DFT results

monoclinic hafnium oxide [P21/c], hafnium-site manganese (Mn_Hf), N↑ − N↓ equivalent to 3 μB at q = 0 and 4 μB at q = -1; hybrid DFT (HSE06) (remark: from an extrapolated curve; such barriers missed their lab check, and real ones can be far lower); classical electron capture barrier at charge 0 from the configuration coordinate diagram: 1.20 eV